DFT results

* CCl3F3Ge in C2/m, on the lattice of CCl3F3Si: B3PW91 calculated band gap 6.5 eV
* W3ReS7Te in P3m1: r2SCAN+D3(BJ) ΔH_f -0.7 eV/atom
* Mo2V in I4/mmm: GGA-PBEsol cell volume per atom 15 Å³/atom
* AuCdF5 in P-1: SevenNet-0 (machine-learned potential) minimum optical phonon frequency ω_min at the Γ point (imaginary modes negative) 53.59 cm⁻¹
* AgBGaLiO4 in I-4: SevenNet-l3i5 (machine-learned potential) ΔH_f -1.7 eV/atom
* Ca2Y3ScO8 in Cm: TM calculated E_g^dir 3.175 eV
* Cu2Ga2Sr in P4/nmm: MACE-MPA-0 (machine-learned potential) cell volume per atom 19 Å³/atom
* AlB2O6Sr in R-3: MN12-L calculated band gap 0.0 eV